DD-r²SCANH with spin-orbit coupling run on double perovskite Sr2LuNbO6 finished: excess of the least direct gap over the band gap by DD-r2SCANH = 0.00 eV
DD-r²SCANH with spin-orbit coupling run on Ba2SrWO6 (C2/m) finished: excess of the least direct gap over the band gap by DD-r2SCANH = 0.14 eV
DD-r²SCANH with spin-orbit coupling run on tetragonal CuAl2AsSe2 (I-4m2, tetragonal) finished: excess of the least direct gap over the band gap by DD-r2SCANH = 0.00 eV
DD-r²SCANH with spin-orbit coupling run on orthorhombic PbZrO3 (Pbam, orthorhombic) finished: excess of the least direct gap over the band gap by DD-r2SCANH = 0.00 eV
DD-r²SCANH with spin-orbit coupling run on triclinic Hf3SnO8 (P1, triclinic) finished: excess of the least direct gap over the band gap by DD-r2SCANH = 0.03 eV
DD-r²SCANH with spin-orbit coupling run on tetragonal ZnBeTe2 (I-42d, tetragonal) finished: excess of the least direct gap over the band gap by DD-r2SCANH = 0.08 eV
DD-r²SCANH with spin-orbit coupling run on tetragonal AgAlSnS4 (I-4, tetragonal) finished: excess of the least direct gap over the band gap by DD-r2SCANH = 0.12 eV
DD-r²SCANH with spin-orbit coupling run on orthorhombic KLu2CuS4 (Cmcm, orthorhombic) finished: excess of the least direct gap over the band gap by DD-r2SCANH = 0.15 eV
DD-r²SCANH with spin-orbit coupling run on Rb2LiYI6 (Fm-3m) finished: excess of the least direct gap over the band gap by DD-r2SCANH = 0.00 eV
DD-r²SCANH with spin-orbit coupling run on TiW2O8 (P2/c) finished: excess of the least direct gap over the band gap by DD-r2SCANH = 0.15 eV
DD-r²SCANH with spin-orbit coupling run on monoclinic Ba3Ag2S4 (C2/m, monoclinic) finished: excess of the least direct gap over the band gap by DD-r2SCANH = 0.00 eV
DD-r²SCANH with spin-orbit coupling run on AgCdInSe3 (Cm) finished: excess of the least direct gap over the band gap by DD-r2SCANH = 0.00 eV
DD-r²SCANH with spin-orbit coupling run on chalcopyrite AgGaSe2 finished: excess of the least direct gap over the band gap by DD-r2SCANH = 0.00 eV
DD-r²SCANH with spin-orbit coupling run on orthorhombic Ca3Zr2O7 (Cmcm, orthorhombic) finished: excess of the least direct gap over the band gap by DD-r2SCANH = 0.00 eV
DD-r²SCANH with spin-orbit coupling run on orthorhombic Cu2ZnSiSe4 (Pmn21, orthorhombic) finished: excess of the least direct gap over the band gap by DD-r2SCANH = 0.00 eV
DD-r²SCANH with spin-orbit coupling run on tetragonal AgAl3As2Se2 (P-4m2, tetragonal) finished: excess of the least direct gap over the band gap by DD-r2SCANH = 0.00 eV